Calculated properties

compound	system	method	remark	shift in carbon 1s binding energy from that of carbon bonded to 3 H and N in tris(dimethylamino)silane vapour [eV]
α-cristobalite SiO2(101) with 4.9 single silanols per nm²	C atom (in a molecule with no bond to the surface; bonded to 3 H and N; one of 6 alike) of intact adsorbed SiH(NMe2)3, coverage 0.61 per nm²	PBEsol ΔSCF on r2SCAN+rVV10 geometries	not checked against measurements	-0.30